PdAg2O (Cmcm, no. 63) was studied in r²SCAN, where its density of states within about 0.2 eV of the Fermi level equals 0.224 states/eV per atom.

Within HSE06, Nb2TaW6 (C2/m, no. 12) is found to have a density of states within about 0.2 eV of the Fermi level of 0.350 states/eV per atom.

Mn4SiC2As (P-6m2, no. 187) was studied in HSE06 (remark: not the ground state), where its density of states within about 0.2 eV of the Fermi level equals 0.433 states/eV per atom, its spin polarisation near the Fermi level equals 6.03 % and its largest spin moment on one atom equals 3.617 μB.

Within PBEsol, MoZrN2 (P-6m2, no. 187) is found to have a density of states within about 0.2 eV of the Fermi level of 0.529 states/eV per atom.

Within HSE06, Mo3Au5 (Pmm2, no. 25) is found to have a density of states within about 0.2 eV of the Fermi level of 0.327 states/eV per atom.

CrMo4Ni (P3m1, no. 156) (cell parameters taken from WMo4Ni) was studied in vdW-DF2, where its density of states within about 0.2 eV of the Fermi level equals 1.169 states/eV per atom, its spin polarisation near the Fermi level equals -8.46 % and its largest spin moment on one atom equals 1.063 μB.

Within LDA, PdAuSb4 (P4/mmm, no. 123) is found to have a density of states within about 0.2 eV of the Fermi level of 0.345 states/eV per atom.

Zr8Mo (I4/mmm, no. 139) was studied in PBEsol, where its density of states within about 0.2 eV of the Fermi level equals 1.509 states/eV per atom.

Hf2PdSi2 (P4/mbm, no. 127) was studied in rev-vdW-DF2, where its density of states within about 0.2 eV of the Fermi level equals 0.358 states/eV per atom.

Within LDA, Sc2Ti3N4 (P-3m1, no. 164) (remark: doubtful) is found to have a density of states within about 0.2 eV of the Fermi level of 0.421 states/eV per atom.

NbW4Mo5 (P4/mmm) (-2% uniaxial strain along [001]) was studied in r²SCAN, where its density of states within about 0.2 eV of the Fermi level equals 0.555 states/eV per atom, its energy relative to the unstrained cell equals 9.511 meV/atom and its uniaxial stress, positive in tension equals -9.394 GPa.

Within r²SCAN, La4Rh2Cu3Au (Cm, no. 8) ((001)-plane biaxial strain: +2%) is found to have a density of states within about 0.2 eV of the Fermi level of 0.580 states/eV per atom.